InBP2 in P3m1 by GGA-PBEsol -> density of states within about 0.4 eV of the Fermi level 0.107 states/eV per atom
GeSi3Ti2 in C222, +0.75% uniaxial strain along [001] by r²SCAN (remark: doubtful: the average over energy may be far from the value at the Fermi level itself, and can even change the other way) -> density of states within about 0.4 eV of the Fermi level 0.341 states/eV per atom
Ni3AgN in Pm-3m by DFT-LDA -> density of states within about 0.4 eV of the Fermi level 0.915 states/eV per atom
Nb2WVO8 in C2/m, +1.6% biaxial strain in the (100) plane by GGA-PBE (remark: not the ground state) -> density of states within about 0.4 eV of the Fermi level 0.568 states/eV per atom, spin polarisation near the Fermi level 11.75 %, largest spin moment on one atom 1.569 μB, energy relative to the unstrained cell 3.704 meV/atom, mean in-plane stress, positive in tension 3.227 GPa
As4Sn3 in P63/m by PW91 -> density of states within about 0.4 eV of the Fermi level 0.302 states/eV per atom
C5Ge3Nb4Pb4 in P3m1 by rev-vdW-DF2 -> density of states within about 0.4 eV of the Fermi level 0.570 states/eV per atom
rock salt AlSb in Fm-3m by DFT-LDA -> density of states within about 0.4 eV of the Fermi level 0.543 states/eV per atom
B6N3AsP2 in Cm, +2% biaxial strain in the (001) plane by DFT-LDA -> density of states within about 0.4 eV of the Fermi level 0.031 states/eV per atom
Cr3Hf2N6Zr in Amm2, at 12 GPa by GGA-PBEsol -> density of states within about 0.4 eV of the Fermi level 0.338 states/eV per atom, spin polarisation near the Fermi level 2.74 %, largest spin moment on one atom 2.444 μB
Co9S8 in Fm-3m, -3% uniaxial strain along [001] by GGA-PBEsol -> density of states within about 0.4 eV of the Fermi level 0.397 states/eV per atom, energy relative to the unstrained cell 8.942 meV/atom, uniaxial stress, positive in tension -7.306 GPa
Si8Ti3Zr in Amm2, +0.8% uniaxial strain along [010] by LAK -> density of states within about 0.4 eV of the Fermi level 0.261 states/eV per atom
C2Rh6ScSe2 in Pm, +2% biaxial strain in the (010) plane by GGA-PBEsol -> density of states within about 0.4 eV of the Fermi level 0.610 states/eV per atom, mean in-plane stress, positive in tension 2.988 GPa